{"compound": "NiSeS", "space_group": "R-3m", "method": "rVV10", "elastic stiffness constant C33 [GPa]": 58.41, "elastic stiffness constant C44 [GPa]": 14.44, "VRH Poisson's ratio": 0.352}
{"compound": "Ta3TiC4", "system": "(11-20) film, about 8 Å thick ({110} on the underlying cubic axes), with W for the outermost Ta", "method": "DFT (PBEsol)", "density of states N(E) averaged over approximately EF ± 0.2 eV [states/eV per atom]": 0.470}